Relaxed structures from a DFT study of these cases:
- an O vacancy with added H and F near the interface of SiO2 on Si(001) (model 2)
- an O vacancy near the interface of SiO2 on Si(001) (model 2)

They can include metastable forms and reference structures, such as a clean host or a free molecule. Learned potentials proposed many of the starting structures, and made any amorphous part.

A periodic cell (FH7O83Si167, charge -1, net moment 1 μB), relaxed in r2SCAN:
258
Lattice="12.1738 0 0 0 12.1738 0 0.0833 -0.0539 29.9199" pbc="T T T"
H 12.104 8.18 0.042
Si 9.057 6.955 0.203
Si 7.02 10.754 0.54
Si 4.099 5.254 0.66
O 7.845 7.946 0.653
Si 0.929 0.415 0.808
O 8.583 5.576 0.906
O 3.851 6.805 1.049
H 3.514 1.247 1.093
Si 10.05 3.02 1.077
Si 11.152 7.761 1.086
O 2.038 11.429 1.133
Si 4.901 1.768 1.21
Si 0.012 4.106 1.216
Si 10.903 11.651 1.248
Si 7.309 8.85 1.94
O 2.977 9.111 1.87
Si 6.135 0.062 2.211
Si 8.723 4.601 2.222
Si 1.125 2.342 2.288
Si 4.728 3.768 2.362
Si 3.532 7.661 2.407
Si 2.503 10.573 2.45
Si 9.908 1.161 2.465
Si 12.045 6.078 2.458
Si 10.983 9.665 2.457
Si 6.729 4.288 3.525
Si 5.578 8.014 3.498
Si 7.918 0.676 3.628
Si 9.02 9.202 3.615
Si 4.339 11.511 3.612
Si 2.947 3.014 3.673
Si 1.788 6.689 3.699
Si 10.256 5.476 3.808
Si 0.625 10.234 3.822
Si 11.63 1.827 3.863
Si 6.115 6.141 4.885
Si 3.665 1.179 4.971
Si 7.294 2.495 4.979
Si 2.381 4.85 5.043
Si 9.632 7.365 5.038
Si 4.927 9.726 5.009
Si 8.479 11.009 5.011
Si 10.953 3.674 5.147
Si 0.032 12.122 5.122
Si 1.209 8.443 5.165
Si 5.473 1.849 6.347
Si 4.278 5.496 6.303
Si 1.875 0.584 6.411
Si 9.094 3.054 6.42
Si 7.845 6.721 6.396
Si 11.489 7.903 6.435
Si 3.09 9.111 6.4
Si 6.69 10.378 6.4
Si 10.32 11.56 6.403
Si 0.6 4.288 6.476
Si 6.079 0.03 7.738
Si 4.865 3.679 7.717
Si 3.663 7.283 7.742
Si 9.723 1.22 7.759
Si 1.234 2.419 7.764
Si 8.486 4.893 7.764
Si 12.13 6.105 7.815
Si 7.268 8.55 7.766
Si 10.925 9.747 7.777
Si 2.459 10.94 7.764
Si 7.904 0.609 9.108
Si 11.568 1.809 9.117
Si 3.048 3.064 9.112
Si 6.67 4.271 9.128
Si 1.819 6.735 9.122
Si 5.449 7.931 9.126
Si 9.098 9.146 9.125
Si 0.603 10.357 9.111
Si 4.263 11.597 9.111
Si 10.305 5.48 9.153
Si 12.185 -0.009 10.504
Si 3.647 1.233 10.488
Si 7.276 2.412 10.47
Si 10.933 3.628 10.475
Si 2.422 4.896 10.462
Si 6.073 6.116 10.483
Si 9.708 7.337 10.488
Si 1.2 8.556 10.505
Si 4.835 9.774 10.467
Si 8.52 10.982 10.489
Si 9.107 2.985 11.822
Si 0.586 4.287 11.811
Si 4.244 5.503 11.832
Si 6.661 10.399 11.797
Si 1.838 0.604 11.876
Si 5.463 1.821 11.866
Si 7.894 6.746 11.851
Si 11.521 7.96 11.856
Si 3.018 9.204 11.862
Si 10.361 11.553 11.873
Si 8.49 4.842 13.106
Si 9.736 1.185 13.238
Si 1.239 2.477 13.159
Si 4.88 3.681 13.195
Si 12.086 6.104 13.159
Si 3.628 7.35 13.157
Si 7.288 8.635 13.17
Si 6.027 12.143 13.238
Si 10.96 9.752 13.303
Si 2.42 10.979 13.329
Si 1.745 6.775 14.436
Si 11.608 1.891 14.523
Si 3.065 3.061 14.535
Si 6.722 4.293 14.537
Si 10.238 5.457 14.507
Si 5.474 7.977 14.489
Si 7.868 0.535 14.566
Si 9.062 9.234 14.622
Si 0.586 10.391 14.736
Si 4.27 11.52 14.727
Si 2.503 5.004 15.734
Si 7.417 2.448 15.813
Si 6.298 6.234 15.808
Si 9.287 7.215 15.774
Si 10.999 3.702 15.92
Si 12.162 0.162 16.005
Si 3.694 1.281 15.97
Si 1.132 8.444 16.009
Si 4.836 9.586 16.098
Si 8.47 11.012 16.13
O 7.8 6.738 16.427
H 11.814 6.016 16.643
Si 4.195 6.042 17.045
Si 11.348 7.396 16.955
Si 10.101 0.28 17.219
Si 5.615 2.001 17.187
Si 9.341 2.592 17.182
Si 0.759 4.326 17.163
Si 3.2 8.244 17.307
Si 1.881 0.678 17.355
Si 6.722 9.989 17.514
O 5.459 3.411 17.998
H 2.27 11.603 18.065
O 6.034 0.907 18.315
Si 1.645 2.7 18.542
F 0.662 5.339 18.452
O 11.224 7.534 18.583
O 9.041 3.297 18.658
Si 4.329 4.358 18.672
O 10.375 9.998 18.838
O 3.021 8.549 18.92
O 3.072 3.378 18.993
Si 6.013 11.626 19.006
Si 7.221 8.436 19.346
Si 10.612 11.541 19.288
O 6.298 7.079 19.446
O 8.797 8.023 19.516
Si 10.334 8.523 19.485
O 4.525 11.382 19.616
O 12.147 11.745 19.818
O 0.719 2.722 19.879
O 4.897 4.905 20.087
Si 8.968 3.099 20.261
O 7.046 11.638 20.26
Si 2.993 8.317 20.523
O 8.058 1.821 20.617
Si 5.43 6.333 20.616
H 6.847 9.199 20.559
O 9.661 11.881 20.565
O 10.449 2.805 20.823
O 2.362 0.023 20.858
O 11.058 8.64 20.917
Si 8.21 0.267 21.026
O 8.325 4.381 21.022
O 4.142 7.258 20.984
O 1.511 7.874 20.994
Si 3.69 11.264 20.988
Si 12.001 2.666 21.209
O 3.295 9.725 21.245
Si 0.779 12.072 21.192
Si 0.062 7.866 21.715
O 11.737 6.333 21.78
O 0.168 1.23 21.879
O 6.386 5.962 21.883
O 0.646 10.873 22.241
O 4.61 11.72 22.23
O 0.154 3.808 22.287
Si 7.375 4.736 22.298
H 8.076 0.086 22.472
O 6.572 3.389 22.734
Si 12.028 5.248 22.928
O 0.094 8.57 23.187
Si 12.217 10.154 23.541
O 8.248 5.183 23.595
O 1.162 5.762 23.707
Si 4.609 0.003 23.773
O 4.952 1.574 23.779
O 10.715 10.722 23.772
O 10.823 5.268 23.991
Si 6.118 2.63 24.092
O 3.142 11.889 24.395
Si 9.442 4.762 24.612
O 5.716 11.404 24.644
O 9.574 3.148 24.724
O 7.347 1.833 24.802
O 0.969 10.463 24.842
O 8.211 10.625 24.763
O 5.598 6.357 24.937
O 6.319 8.879 24.943
O 3.245 5.188 25.004
Si 9.734 11.074 25.012
O 5.521 3.744 25.087
O 9.678 0.516 25.221
Si 1.662 5.388 25.182
Si 8.845 1.893 25.43
Si 6.734 10.386 25.352
Si 4.754 5.091 25.491
Si 2.384 10.955 25.469
O 0.979 3.967 25.605
Si 6.05 7.597 25.87
O 3.314 9.69 25.864
O 9.223 5.438 26.072
O 1.297 6.614 26.182
O 10.313 10.156 26.207
O 2.916 2.444 26.572
O 7.392 7.231 26.691
O 0.454 1.547 26.803
Si 1.379 2.903 26.77
O 4.869 7.906 26.929
O 2.142 11.738 26.859
O 8.762 2.216 27.008
O 6.685 10.527 26.982
O 4.739 5.165 27.106
H 3.627 2.663 27.185
Si 8.288 6.016 27.265
Si 3.737 8.995 27.276
O 12.024 8.496 27.48
Si 1.098 7.425 27.576
Si 11.127 9.864 27.562
Si 0.903 0.221 27.658
O 7.31 4.81 27.754
O 12.002 11.203 27.832
O 2.432 8.291 27.919
O 5.431 2.921 28.072
O 1.13 3.687 28.143
O 5.511 0.298 28.244
Si 5.774 4.512 28.15
O 4.417 10.063 28.298
Si 5.838 10.87 28.355
O 9.275 0.146 28.482
Si 8.873 1.716 28.527
O 9.151 6.598 28.509
O 0.916 6.275 28.716
O 10 9.783 28.747
Si 5.86 1.675 29.036
O 1.275 0.734 29.15
O 7.455 1.826 29.287
Si 1.304 4.786 29.297
O 9.879 2.648 29.379
O 5.487 5.137 29.602
Si 9.387 11.091 29.578
O 2.881 4.727 29.73

A periodic cell (FH7O83Si167, charge -2), relaxed in r2SCAN:
258
Lattice="12.1738 0 0 0 12.1738 0 0.0833 -0.0539 29.9199" pbc="T T T"
H 12.102 8.169 0.034
Si 9.063 6.949 0.207
Si 7.026 10.752 0.534
O 7.854 7.948 0.64
Si 4.102 5.245 0.666
Si 0.934 0.411 0.814
O 8.577 5.57 0.9
O 3.847 6.797 1.045
H 3.521 1.246 1.071
Si 10.06 3.018 1.07
Si 11.157 7.753 1.087
O 2.045 11.423 1.126
Si 4.909 1.763 1.207
Si 0.019 4.101 1.22
Si 10.912 11.645 1.243
Si 7.316 8.846 1.936
O 2.983 9.104 1.857
Si 6.14 0.055 2.209
Si 8.731 4.594 2.218
Si 1.136 2.336 2.288
Si 4.733 3.759 2.364
Si 3.537 7.658 2.406
Si 2.511 10.565 2.445
Si 9.916 1.159 2.456
Si 12.054 6.073 2.459
Si 10.99 9.661 2.451
Si 6.739 4.281 3.518
Si 5.587 8.01 3.488
Si 7.928 0.669 3.62
Si 9.026 9.194 3.607
Si 4.345 11.504 3.607
Si 2.957 3.003 3.676
Si 1.797 6.683 3.7
Si 10.26 5.469 3.802
Si 0.633 10.226 3.818
Si 11.637 1.82 3.859
Si 6.119 6.134 4.87
Si 3.674 1.168 4.969
Si 7.303 2.488 4.967
Si 2.391 4.843 5.04
Si 9.645 7.359 5.031
Si 4.934 9.718 5
Si 8.489 11.002 5.001
Si 10.958 3.669 5.14
Si 0.041 12.113 5.119
Si 1.214 8.438 5.164
Si 5.484 1.841 6.338
Si 4.287 5.491 6.296
Si 1.883 0.575 6.408
Si 9.102 3.043 6.412
Si 7.854 6.711 6.381
Si 11.497 7.894 6.437
Si 3.098 9.106 6.394
Si 6.7 10.372 6.389
Si 10.329 11.549 6.398
Si 0.606 4.279 6.471
Si 6.092 0.023 7.731
Si 4.873 3.671 7.707
Si 3.671 7.276 7.735
Si 9.732 1.21 7.752
Si 1.241 2.409 7.758
Si 8.497 4.884 7.752
Si 12.142 6.097 7.811
Si 7.278 8.543 7.752
Si 10.934 9.739 7.774
Si 2.466 10.932 7.761
Si 7.916 0.596 9.104
Si 11.575 1.797 9.11
Si 3.059 3.055 9.101
Si 6.68 4.258 9.112
Si 10.314 5.471 9.144
Si 1.83 6.728 9.115
Si 5.46 7.927 9.113
Si 9.103 9.137 9.118
Si 0.61 10.351 9.108
Si 4.276 11.59 9.102
Si 2.437 4.886 10.45
Si 12.187 -0.018 10.505
Si 3.654 1.224 10.477
Si 7.285 2.403 10.457
Si 10.937 3.618 10.463
Si 6.086 6.105 10.457
Si 9.721 7.328 10.481
Si 1.21 8.551 10.499
Si 4.854 9.77 10.456
Si 8.525 10.97 10.487
Si 9.111 2.981 11.813
Si 0.594 4.273 11.79
Si 4.266 5.492 11.81
Si 7.899 6.734 11.832
Si 3.035 9.198 11.845
Si 6.668 10.395 11.806
Si 1.847 0.591 11.868
Si 5.471 1.81 11.851
Si 11.533 7.96 11.852
Si 10.361 11.541 11.874
Si 1.245 2.465 13.14
Si 8.499 4.84 13.097
Si 12.097 6.09 13.133
Si 3.665 7.343 13.127
Si 9.716 1.175 13.228
Si 4.898 3.675 13.177
Si 7.3 8.617 13.161
Si 6.02 12.142 13.247
Si 10.975 9.742 13.31
Si 2.431 10.965 13.314
Si 1.79 6.725 14.379
Si 11.598 1.87 14.485
Si 3.083 3.048 14.506
Si 6.732 4.287 14.531
Si 10.253 5.46 14.49
Si 5.492 7.96 14.488
Si 7.849 0.548 14.583
Si 9.07 9.204 14.61
Si 0.622 10.363 14.736
Si 4.262 11.506 14.738
Si 2.534 4.98 15.705
Si 7.4 2.462 15.844
Si 6.321 6.219 15.804
Si 9.325 7.168 15.791
Si 10.957 3.677 15.853
Si 12.151 0.162 15.993
Si 3.672 1.283 15.96
Si 1.223 8.355 15.965
Si 4.865 9.57 16.102
Si 8.461 11.003 16.11
O 7.823 6.71 16.434
F 10.93 9.625 16.9
Si 0.649 4.476 17.02
Si 4.225 6.018 17.033
Si 11.234 8.019 16.966
Si 10.095 0.25 17.234
Si 5.576 1.986 17.19
Si 9.347 2.582 17.198
Si 1.808 0.862 17.341
Si 3.248 8.212 17.294
Si 6.753 9.947 17.525
H 0.264 5.67 17.834
O 5.333 3.316 18.103
H 2.183 11.883 18.2
O 6.044 0.846 18.252
Si 1.485 2.927 18.51
O 11.218 7.784 18.593
O 9.102 3.335 18.671
Si 4.269 4.378 18.7
O 3.019 8.521 18.907
O 2.904 3.559 19.046
Si 6.031 11.596 18.998
O 9.919 10.063 19.258
Si 7.223 8.386 19.363
Si 10.488 11.574 19.376
O 6.208 7.099 19.48
O 8.754 7.812 19.554
Si 10.207 8.526 19.619
O 4.536 11.372 19.611
O 0.504 2.855 19.811
O 12.063 11.612 19.842
O 4.856 4.908 20.119
Si 8.904 3.179 20.267
O 7.067 11.677 20.253
Si 2.957 8.32 20.509
O 9.658 0.043 20.623
O 7.897 1.957 20.576
H 6.925 9.196 20.569
Si 5.366 6.34 20.653
O 2.321 -0.001 20.799
Si 8.136 0.424 21.027
O 10.326 2.871 20.97
O 8.257 4.482 20.991
O 4.066 7.245 21.025
O 1.458 7.905 20.955
O 10.97 8.566 21.032
Si 3.664 11.265 20.958
Si 11.906 2.687 21.206
O 3.273 9.726 21.227
Si 0.743 12.039 21.159
Si 12.223 7.842 21.745
O 0.139 1.23 21.779
O 11.778 6.291 21.788
O 6.319 5.991 21.93
O 4.559 11.743 22.21
O 0.154 3.766 22.323
Si 7.346 4.785 22.307
O 0.661 10.893 22.274
H 7.97 0.258 22.474
O 6.583 3.418 22.759
Si 12.042 5.215 22.95
O 0.132 8.56 23.21
O 8.256 5.223 23.584
Si 12.232 10.148 23.556
O 1.177 5.74 23.716
Si 4.6 0.009 23.757
O 4.962 1.577 23.765
O 10.722 10.701 23.774
O 10.832 5.267 24.004
Si 6.123 2.633 24.099
O 3.144 11.903 24.407
Si 9.437 4.772 24.606
O 5.716 11.387 24.597
O 9.552 3.155 24.703
O 8.212 10.627 24.748
O 7.342 1.824 24.811
O 5.616 6.345 24.948
O 6.329 8.87 24.934
O 0.974 10.465 24.861
O 3.258 5.19 25.016
Si 9.736 11.071 25.005
O 5.519 3.733 25.107
O 9.683 0.517 25.198
Si 1.674 5.381 25.195
Si 6.732 10.385 25.331
Si 8.848 1.892 25.422
Si 4.764 5.087 25.508
Si 2.393 10.96 25.479
O 0.993 3.958 25.611
Si 6.061 7.595 25.872
O 3.328 9.695 25.86
O 9.219 5.438 26.069
O 1.302 6.611 26.184
O 10.309 10.158 26.207
O 2.929 2.453 26.585
O 7.401 7.236 26.699
O 0.466 1.54 26.801
Si 1.387 2.898 26.782
O 4.874 7.908 26.923
O 2.156 11.737 26.872
O 8.788 2.212 26.998
O 6.676 10.536 26.957
O 4.746 5.17 27.12
H 3.634 2.649 27.212
Si 8.294 6.016 27.271
Si 3.745 8.998 27.274
O 12.027 8.494 27.471
Si 1.103 7.424 27.579
Si 11.128 9.861 27.561
Si 0.91 0.216 27.664
O 7.314 4.811 27.754
O 12.009 11.198 27.822
O 2.437 8.296 27.91
O 5.436 2.922 28.073
O 1.123 3.685 28.148
O 5.52 0.303 28.232
Si 5.78 4.511 28.162
O 4.425 10.066 28.293
Si 5.849 10.875 28.348
O 9.279 0.138 28.472
Si 8.89 1.71 28.52
O 9.164 6.593 28.509
O 0.927 6.272 28.715
O 10.004 9.778 28.743
Si 5.871 1.674 29.036
O 1.277 0.733 29.152
O 7.467 1.832 29.27
Si 1.31 4.782 29.304
O 9.9 2.638 29.368
O 5.497 5.135 29.612
Si 9.392 11.087 29.579
O 2.893 4.721 29.713

A periodic cell (FH7O83Si167, charge -2), relaxed in r2SCAN:
258
Lattice="12.1738 0 0 0 12.1738 0 0.0833 -0.0539 29.9199" pbc="T T T"
H 12.098 8.169 0.033
Si 9.059 6.948 0.206
Si 7.025 10.753 0.536
O 7.85 7.948 0.638
Si 4.1 5.245 0.664
Si 0.931 0.413 0.815
O 8.572 5.57 0.901
O 3.846 6.797 1.044
H 3.514 1.247 1.069
Si 10.058 3.018 1.072
Si 11.153 7.753 1.086
O 2.041 11.423 1.125
Si 4.903 1.762 1.206
Si 0.016 4.101 1.217
Si 10.909 11.645 1.244
Si 7.314 8.845 1.935
O 2.98 9.103 1.856
Si 6.136 0.055 2.208
Si 8.728 4.594 2.219
Si 1.132 2.336 2.289
Si 4.73 3.759 2.362
Si 3.535 7.657 2.405
Si 2.507 10.564 2.443
Si 9.912 1.158 2.457
Si 12.051 6.072 2.457
Si 10.986 9.66 2.45
Si 6.735 4.278 3.518
Si 5.584 8.008 3.488
Si 7.924 0.667 3.62
Si 9.023 9.192 3.607
Si 4.341 11.502 3.607
Si 2.955 3.002 3.675
Si 1.795 6.682 3.698
Si 10.258 5.468 3.802
Si 0.63 10.225 3.817
Si 11.633 1.819 3.86
Si 6.117 6.132 4.871
Si 3.671 1.167 4.967
Si 7.299 2.485 4.969
Si 2.388 4.841 5.04
Si 9.642 7.356 5.033
Si 4.932 9.716 5
Si 8.486 11 5.001
Si 10.954 3.667 5.142
Si 0.038 12.112 5.118
Si 1.212 8.436 5.163
Si 5.481 1.837 6.339
Si 4.285 5.488 6.295
Si 1.881 0.573 6.407
Si 9.099 3.041 6.414
Si 7.851 6.707 6.383
Si 11.496 7.89 6.437
Si 3.096 9.102 6.393
Si 6.698 10.368 6.39
Si 10.327 11.545 6.398
Si 0.605 4.276 6.471
Si 6.091 0.019 7.731
Si 4.873 3.668 7.709
Si 3.67 7.273 7.736
Si 9.731 1.207 7.751
Si 1.24 2.406 7.759
Si 8.495 4.88 7.754
Si 12.141 6.093 7.811
Si 7.277 8.538 7.752
Si 10.933 9.735 7.773
Si 2.465 10.928 7.759
Si 7.916 0.59 9.102
Si 11.574 1.792 9.109
Si 3.06 3.05 9.104
Si 6.678 4.253 9.116
Si 10.313 5.465 9.144
Si 1.83 6.722 9.118
Si 5.459 7.92 9.115
Si 9.103 9.13 9.117
Si 0.61 10.345 9.107
Si 4.274 11.584 9.101
Si 3.658 1.219 10.477
Si 7.288 2.397 10.458
Si 10.937 3.612 10.466
Si 2.436 4.881 10.454
Si 6.082 6.1 10.463
Si 9.719 7.321 10.482
Si 1.211 8.545 10.499
Si 4.851 9.764 10.456
Si 8.526 10.963 10.485
Si 12.188 12.15 10.502
Si 9.114 2.973 11.817
Si 0.593 4.266 11.794
Si 4.261 5.487 11.819
Si 7.9 6.727 11.836
Si 3.034 9.191 11.847
Si 6.668 10.387 11.801
Si 1.849 0.582 11.863
Si 5.477 1.801 11.853
Si 11.534 7.949 11.851
Si 10.363 11.533 11.869
Si 1.248 2.454 13.139
Si 8.502 4.833 13.101
Si 12.097 6.083 13.136
Si 3.656 7.339 13.141
Si 9.723 1.162 13.226
Si 4.904 3.664 13.179
Si 7.3 8.611 13.157
Si 6.031 12.131 13.248
Si 10.976 9.735 13.304
Si 2.433 10.961 13.315
Si 1.775 6.733 14.397
Si 11.608 1.847 14.486
Si 3.089 3.027 14.504
Si 6.735 4.279 14.535
Si 10.256 5.452 14.494
Si 5.494 7.954 14.49
Si 7.866 0.524 14.588
Si 9.077 9.185 14.602
Si 0.622 10.35 14.732
Si 4.27 11.495 14.736
Si 2.551 4.972 15.687
Si 7.409 2.446 15.837
Si 10.966 3.662 15.848
Si 6.325 6.215 15.809
Si 9.333 7.166 15.796
Si 12.161 0.135 15.998
Si 3.685 1.267 15.963
Si 1.179 8.367 15.981
Si 4.86 9.562 16.104
Si 8.483 10.975 16.12
O 7.828 6.705 16.436
H 10.835 9.57 16.855
Si 0.698 4.388 16.995
Si 4.218 6.017 17.037
Si 11.182 8.114 16.975
Si 10.106 0.245 17.232
Si 5.59 1.981 17.19
Si 9.352 2.575 17.191
Si 1.835 0.788 17.346
Si 3.224 8.213 17.291
Si 6.752 9.943 17.526
F 0.308 5.676 17.912
O 5.357 3.326 18.087
H 2.216 11.787 18.172
O 6.056 0.854 18.265
Si 1.522 2.848 18.506
O 11.198 7.846 18.605
O 9.101 3.324 18.663
Si 4.274 4.364 18.695
O 3.015 8.527 18.905
O 2.931 3.507 19.037
Si 6.044 11.597 19
O 9.936 10.1 19.212
Si 7.197 8.396 19.378
Si 10.506 11.603 19.379
O 6.21 7.085 19.476
O 8.737 7.87 19.61
Si 10.198 8.571 19.632
O 4.551 11.376 19.618
O 0.514 2.846 19.79
O 12.079 11.639 19.848
O 4.848 4.899 20.116
O 7.09 11.671 20.249
Si 8.909 3.178 20.261
Si 2.951 8.323 20.507
O 9.675 0.047 20.637
O 7.908 1.955 20.58
Si 5.359 6.333 20.648
H 6.84 9.2 20.574
O 2.336 0.008 20.802
Si 8.148 0.423 21.032
O 10.338 2.876 20.954
O 8.258 4.481 20.984
O 4.059 7.241 21.016
O 1.451 7.922 20.96
O 10.966 8.627 21.044
Si 3.675 11.266 20.962
Si 11.919 2.703 21.191
O 3.279 9.728 21.224
Si 0.758 12.06 21.167
Si 12.213 7.877 21.746
O 0.16 1.256 21.784
O 11.751 6.331 21.796
O 6.312 5.984 21.925
O 4.568 11.736 22.219
O 0.162 3.804 22.287
Si 7.346 4.783 22.3
O 0.67 10.919 22.285
H 7.973 0.255 22.478
O 6.588 3.415 22.755
Si 12.036 5.24 22.937
O 0.136 8.585 23.216
O 8.255 5.225 23.576
Si 12.234 10.17 23.563
O 1.171 5.757 23.71
Si 4.602 0.012 23.762
O 4.96 1.581 23.763
O 10.723 10.722 23.776
O 10.831 5.262 23.999
Si 6.121 2.636 24.097
O 3.146 11.91 24.412
Si 9.434 4.775 24.601
O 5.717 11.396 24.61
O 9.545 3.159 24.704
O 7.337 1.828 24.816
O 8.212 10.631 24.751
O 5.615 6.351 24.948
O 6.327 8.876 24.936
O 0.971 10.484 24.872
O 3.254 5.2 25.005
Si 9.735 11.08 25.009
O 5.516 3.74 25.098
O 9.678 0.524 25.207
Si 1.67 5.389 25.186
Si 6.733 10.389 25.336
Si 8.841 1.898 25.427
Si 4.759 5.093 25.502
Si 2.395 10.97 25.486
O 0.992 3.965 25.603
Si 6.059 7.6 25.872
O 3.325 9.701 25.863
O 9.214 5.445 26.062
O 1.3 6.616 26.182
O 10.31 10.162 26.206
O 2.93 2.464 26.571
O 7.398 7.243 26.7
O 0.469 1.545 26.798
Si 1.388 2.904 26.773
O 4.871 7.911 26.922
O 2.163 11.746 26.881
O 8.781 2.22 27.002
O 6.679 10.536 26.962
O 4.738 5.17 27.115
H 3.635 2.645 27.204
Si 8.29 6.019 27.267
Si 3.743 9.001 27.275
O 12.027 8.498 27.471
Si 1.101 7.427 27.577
Si 11.129 9.867 27.56
Si 0.91 0.224 27.666
O 7.307 4.814 27.746
O 12.01 11.203 27.82
O 2.435 8.298 27.912
O 5.433 2.922 28.07
O 1.126 3.689 28.141
O 5.52 0.303 28.232
Si 5.774 4.512 28.156
O 4.425 10.067 28.295
Si 5.849 10.875 28.351
O 9.275 0.142 28.473
Si 8.885 1.714 28.523
O 9.16 6.59 28.508
O 0.925 6.275 28.713
O 10.004 9.783 28.741
Si 5.867 1.676 29.036
O 1.271 0.74 29.155
O 7.463 1.835 29.273
Si 1.308 4.784 29.301
O 9.896 2.641 29.37
O 5.493 5.134 29.607
Si 9.39 11.09 29.579
O 2.889 4.721 29.715
